Computed values

[vdW-DF3-opt2] orthorhombic Cd3HgAs8 in No. 21 (remark: doubtful: it includes the strain energy of another functional's geometry): ΔE_mix vs. I4122 CdAs2 and I4122 HgAs2 = 3.697 meV/atom